| Compound | Space group | System | Functional | Remark | Ionization potential [eV] |
|---|---|---|---|---|---|
| AuAsO3(100) | C2/m | 9.7 Å film | HISS+SOC | - | 6.43 |
| Zn3STe2 | Imm2 | (010) surface, 12.4 Å film | DFT-HSE06 | - | 5.73 |
| SnCuAgTe3(010) | P2_1/m | 6.4 Å film | HISS | doubtful: this k-mesh is coarse for a metal | 5.35 |
| SrHN | Cmcm | (010) surface, 12.6 Å film | DFT-r2SCAN | - | 2.31 |
| Li2Rb3I5(010) | Immm | 9.1 Å film | DFT-HSE06 | - | 5.90 |
| Cd2Cs2SPo2(010) | C2/m | 7.1 Å film | r2SCAN+rVV10 | - | 4.50 |
| Al4AsSb3 | P3m1 | (11-20) surface, 6.4 Å film | HSEsol | - | 5.54 |
| Al2PSb | I-42d | (110) surface, 6.2 Å film | DFT (LDA) | - | 5.39 |
| silver indium selenide | - | (11-20) slab, about 9 Å thick (on the ordered crystal's own axes), with S for the outermost Se | DFT-HSE06 | - | 6.07 |
| stannite CdAg2GeSe4(100) | - | 5.9 Å film | HISS+SOC | - | 6.43 |
| Zr2Se3Te | Cm | 2D sheet, 2 layers | HSE06+D3 | - | 5.45 |
| rock-salt strontium sulfide(110) | Fm-3m | 6.3 Å film | rVV10 | - | 3.91 |
| AgRbS3(001) | C2/c | 14.0 Å film | DFT (LDA) | - | 4.53 |
| C2N2H5Cl | Cmc2_1 | 2D sheet, 1 layer | TASK | doubtful | 7.89 |
| MgCdHgS3 | - | (010) film, about 8 Å thick ({100} on the underlying tetragonal axes), with Se for the outermost S | DFT-r2SCAN | - | 5.73 |
| Cs2In2As2O | C2/m | (010) surface, 10.8 Å film | HSEsol | - | 4.15 |
| In2CuSe3Cl(010) | Cm | 10.2 Å film | TM | - | 5.35 |
| Fr5HF4(001) | I4/m | 6.1 Å film | HISS | - | 4.16 |
| WTaN2(11-20) | P3m1 | 7.5 Å film | DFT-HSE06 | - | 3.80 |
| AgYSrSTe2(010) | Cmcm | 7.1 Å film | DFT-HSE06 | - | 4.24 |
| CdPb2STe2(11-20) | P-3m1 | 4.3 Å film | DFT-HSE06 | - | 5.38 |
| HgGe2S2(11-20) | R-3m | 3.6 Å film | DFT-r2SCAN | - | 5.30 |
| Zn2Pb3S2Te3(010) | Cm | 4.1 Å film | DFT-r2SCAN | - | 5.30 |
| InBN2(110) | I-42d | 4.8 Å film | DFT (LDA) | - | 5.01 |